{"formula": "NH2N/Ir(211)", "xc": "rev-vdW-DF2", "nearest-neighbour N_ads–Ir_surf distance [Å]": 1.95, "adsorbate N–N bond length [Å]": 1.31, "internal N-H bond length of the adsorbate [Å]": 1.02}